Computed values

Q: What does RPBE give for the (001) facet of La2NiPt intermetallic [Amm2]?
A: The adsorption energy of H by RPBE is -0.56 eV, the adsorption energy of S by RPBE is -2.868 eV and the adsorption energy of H less that of S by RPBE is 2.31 eV.

Task: estimate the r²SCAN result for the (001) facet of lead magnesium tin oxide PbMgSnO3 [Pnma].
Answer: ionization potential 4.10 eV

Task: estimate the r²SCAN result for a dilute Ta solute in Zr2GaC [P63/mmc].
Answer: heat of solution of Ta -0.65 eV, heat of solution of Ta at saturation -0.15 eV and change of volume by one atom of Ta -5.6 Å³

Q: What does HSE give for B2 Ca1 Hf1 O6 [R-3]?
A: The volume is 11.3 Å³/atom.